compound; symmetry; functional; crystallographic density D_x [g/cm³]; decomposition energy ΔE_d (compound minus competing phases) [meV atom⁻¹]; crystal binding energy relative to isolated atoms [eV per atom]
monoclinic In₂GeO₂; C2/m; r²SCAN; 5.76; 12; 4.10